GaAl4P4As (Imm2) was studied in TASK (remark: doubtful), where its electron band mass equals 0.33 m_0.
Within TASK, a 2D sheet of rhombohedral VTe2H (No. 160) (1-layer) is found to have an electron band mass of 0.57 m_0.
Within r²SCAN+D3(BJ)-ATM, monoclinic SnRbCl3 (No. 11) is found to have an electron band mass of 2.70 m_0.
Within LDA, monoclinic Hf2SrBaO6 (No. 6) is found to have an electron band mass of 0.53 m_0.
Within HISS, BaSr3S4 (P4/mmm) is found to have an electron band mass of 0.43 m_0.
Within LDA, monoclinic CuLa3O6 (No. 10) (remark: doubtful) is found to have an electron band mass of 2.10 m_0.
monoclinic ZrInF5 (No. 8) was studied in PBEsol (remark: doubtful), where its electron band mass equals 2.63 m_0.
Within HSEsol, orthorhombic ordered SnS0.5Se1.5 (No. 31) (remark: doubtful) is found to have an electron band mass of 0.33 m_0.
Within LDA, monoclinic PtHf4S10 (No. 12) (remark: doubtful) is found to have an electron band mass of 0.87 m_0.
monoclinic Al4PbBaO8 (No. 6) was studied in r2SCAN (remark: doubtful), where its electron band mass equals 4.23 m_0.
Within LDA, MgHgPbSiP4 (I-4) is found to have an electron band mass of 0.35 m_0.
rhombohedral BiCd2SbO6 (No. 146) was studied in TM, where its electron band mass equals 0.76 m_0.
rhombohedral HfZnO3 (No. 161) was studied in LDA, where its electron band mass equals 0.39 m_0.
orthorhombic Li2RbCsBr4 (No. 44) was studied in PBEsol+D3, where its electron band mass equals 0.36 m_0.
Within GAM, CsTl4I5 (Immm) is found to have an electron band mass of 0.50 m_0.
Al3PAs2 (C2) was studied in HISS, where its electron band mass equals 0.29 m_0.
monoclinic In4Bi3LaO12 (No. 6) was studied in r2SCAN, where its electron band mass equals 0.99 m_0.
NbI3Br (C2/m) was studied in r²SCAN+D3(BJ), where its electron band mass equals 1.68 m_0.
Hf3ZrPt4Ga2Bi2 (C2) was studied in PBEsol, where its electron band mass equals 0.70 m_0.
A 2D sheet of orthorhombic AlOCl (No. 29) (1-layer) was studied in r²SCAN+D3(BJ), where its electron band mass equals 0.52 m_0.
Within r²SCAN+rVV10, monoclinic Cd4MgSe2Te3 (No. 8) is found to have an electron band mass of 0.11 m_0.
rhombohedral Sn2AlNaO6 (No. 146) was studied in HSE06, where its electron band mass equals 0.30 m_0.
tetragonal ZrThN2I2 (No. 99) was studied in rev-vdW-DF2, where its electron band mass equals 1.32 m_0.
Within r2SCAN, orthorhombic Ga5Sb3Se3 (No. 25) (remark: doubtful) is found to have an electron band mass of 0.19 m_0.